Computed values

the bond scission of adsorbed Ir(CH2CHCH2)3 that gives Ir(CH2CHCH2)2(CH2CHCH)* and H* on iridium (100) was studied in rev-vdW-DF2 (remark: this method puts whole depositions too far uphill), where its reaction energy at infinite separation of the adsorbed species equals -3.83 eV.

Within RPBE//rev-vdW-DF2, cod(ads) → cyclo[CCH2CH2CHCHCH2CH2CH](ads) + H(ads) on Rh(100) (cod: 1,5-cyclooctadiene) (remark: not checked against measurements) is found to have a reaction energy at infinite separation of the adsorbed species of -0.18 eV.

the gas-phase protolysis MoH2Cp2 + CH3CH2OH → MoH(CH3CH2O)Cp2 + H2 was studied in r²SCAN-D4//ωB97X-D3(BJ) (remark: the same calculation in ωB97M-V missed its lab check on activation energies), where its enthalpy barrier at 298 K with respect to the free reactants on the singlet potential energy surface equals 199.0 kJ/mol.

Within ωB97M-V with measured sublimation enthalpies and rev-vdW-DF2's formation energy of the solid, the reaction Ni(iPr-dad)2(g) + AlH3(N(CH3)3)(g) → NiAl(s) + 2 iPr-dad(g) + N(CH3)3(g) + 3/2 H2(g) (iPr-dad: 1,4-diisopropyl-1,4-diazabutadiene) (remark: this method missed its lab check) is found to have a reaction enthalpy ΔH at T = 298 K of -1.01 eV.

An In atom (bonded to 6 O; 3.95 Å from the defect) at an O vacancy (charge +2; the missing O was bonded to 2 In and 1 Ga; nearest metals In at 2.5 Å, Ga at 2.6 Å, In at 2.6 Å, In at 3.2 Å and In at 3.5 Å) in non-crystalline In–Ga–Zn oxide with [In]:[Ga]:[Zn] = 4:1:1 was studied in DFT (r2SCAN) (remark: such values missed their lab check, which had only other elements; a learned potential made the glass), where its ¹¹⁵In C_Q equals 271 MHz and its quadrupole asymmetry parameter η equals 0.41.

Within optB88-vdW//rev-vdW-DF2, the reaction RuCl2(CO)3* → RuCl(CO)3* + Cl* on Ru(0001) precovered with 3.9 Cl per nm² (1.02 nm² cell) (remark: the same calculation in rev-vdW-DF2 missed its lab check on clean surfaces' barriers) is found to have a ΔETS relative to the clean surface (gas-phase reference for both) of 0.89 eV.

Within rev-vdW-DF2, SiH2CH3/C54-TiSi2(111) (Si termination, F precoverage 15.4 nm⁻²) (simulation cell of 1.36 nm² in the surface plane) (remark: the surface itself rearranges; the layer rearranges into a lower form than its reference; the layer has a lower arrangement that the search missed; may include a further rebuilding of the surface) is found to have a shortest Si(adsorbate)–Si(surface) bond length of 2.39 angstrom, a d_C–H of the adsorbed species of 1.10 angstrom, a d_C–Si of the adsorbed species of 1.87 angstrom and a longest intra-adsorbate Si-H bond length of 1.50 angstrom.

Within DFT (r2SCAN), vanadium aluminum carbide (V2AlC) (P63/mmc) (MAX phase, uniaxial tension along [2-1-10], all other stress components relaxed) (remark: run without spin, though a magnetic state lies lower at the highest stress) is found to have a frequency of the softest non-translational phonon mode in a small supercell under 12.5% tensile strain (negative values denote imaginary modes) of 3.22 THz and a frequency of the softest non-translational phonon mode in a small supercell under 17.5% tensile strain (negative values denote imaginary modes) of 2.04 THz.